We ran r2SCAN on Ge₅PbSe₅SnTe₂ (Imm2, No. 44) and found that its mean distance from Pb to its 4 nearest neighbours is 2.992 Å. We ran optPBE-vdW on a thin (100)-oriented layer of Ni₅Pt₄ (film thickness ~8 Å, {110}-oriented with respect to the parent cubic axes) and found that its work function is 5.07 eV.